Calculated properties

* (111)-oriented Zn₃Cs₄F₁₀ surface (space group Cmce), top layer CsF₂, then CsF, from the bulk band edges: DFT-r2SCAN EA 0.6 eV
* Ba3Sc2WO9 (space group P-3m1), (10-10) surface, ending in half a plane of O over BaSc, from the bulk band edges: DFT-HSE06 EA 3.1 eV
* LiHSO4 (space group P21/c), (010) surface, ending in Li (out of LiO) over O (out of LiO) and O, from the bulk band edges: r2SCAN+rVV10 EA 1.0 eV
* (101)-oriented ReNaO₄ surface (space group I4₁/a), top layer O, then O, Re and O, from the bulk band edges: DFT-r2SCAN EA 5.3 eV